{"compound": "monoclinic hafnia", "system": "W–vacancy complex (W_Hf–V_O), O site with Hf coordination number 3 and average bond distance 2.08 Å, supercell moment 3 μB for charge -1, 2 μB for charge -2", "method": "HISS", "remark": "the spin is unsure; this method missed its lab check", "ε(-/2-) − Ev [eV]": 5.68, "Ec − ε(-/2-) [eV]": 0.90}